Computed values

formula  space group  functional  result
cesium rubidium gold oxide Cs<sub>6</sub>Rb<sub>2</sub>Au<sub>2</sub>O  C2/m  r2SCAN meta-GGA  shortest Cs–O bond length 2.88 Å; shortest Cs–Au bond length 3.60 Å; shortest Cs–Rb bond length 4.92 Å
Eu<sub>2</sub>VO<sub>4</sub>(SO<sub>4</sub>)  I-4m2  r2SCAN meta-GGA  shortest S–O bond length 1.48 Å; shortest V–O bond length 1.71 Å; shortest Eu–O bond length 2.37 Å
C<sub>12</sub>H<sub>28</sub>Cs<sub>2</sub>MgN<sub>12</sub>O<sub>22</sub>  P-1  r2SCAN+rVV10  shortest O–H bond length 0.97 Å; shortest N–H bond length 1.03 Å; shortest C–O bond length 1.23 Å; shortest C–N bond length 1.34 Å; shortest Mg–O bond length 2.05 Å; shortest Cs–O bond length 2.98 Å
Pd<sub>2</sub>PtBi<sub>2</sub> intermetallic  R-3m  r2SCAN meta-GGA  shortest Pd–Bi bond length 2.75 Å; NN Pd–Pd separation 2.75 Å; shortest Pd–Pt bond length 2.84 Å